At the r2SCAN level, iridium on the cobalt site in tetragonal CoPtNi₂Al₄ (#99) (1/4 substitution) shows a DOS within ~0.4 eV of E_F of 0.377 states/eV per atom, a spin polarisation in the vicinity of the Fermi level of 7.02 %, a total spin magnetic moment of the cell of 1.701 μB and a max. atomic spin moment m_s of 0.738 μB.